- clean monoclinic HfO2(-111) slab, surface Hf atom (bonded to 6 O, and to Br of the adsorbate; 1.3 Å below the adsorbate-free surface's top heavy atom; one of 2 alike) beside reacted Br2 (split into Br (on Hf) and Br (on O)), adsorbate coverage of 0.76 per nm²: HSE06 ΔSCF on r²SCAN+rVV10 geometries (remark: its lab check passed, but had no case like this; its calibration, in a metal, may not carry over; other products may be lower; less sure for a transition metal in a compound) EB(Hf 4f7/2) (adsorbate-free surface E_vac = 0, calibrated to one experimental line) 21.65 eV